Calculated properties

clean β-Ga2O3(010) surface, surface Ga atom (bonded to 3 O, and to Cl of the adsorbate; 0.1 Å above the adsorbate-free surface's top heavy atom; Ga-O 1.77 to 1.91 Å, Ga-adsorbate Cl 2.31 Å; one of 2 alike) beside reacted HfCl4 (split into Cl3Hf (on Ga and O) and Cl (on Ga)), adsorbate coverage of 0.73 per nm² by HSE06 ΔSCF on r²SCAN+rVV10 geometries (remark: its lab check passed, but had no case like this; the surface is metastable, as it has a lower form; other products may be lower) → Ga 2p3/2 CLS relative to the substrate component 0.11 eV